DFT results

Ti8S3 (C2/m), (100) surface, ending in Ti over Ti and Ti | DFT-r2SCAN | work function 3.83 eV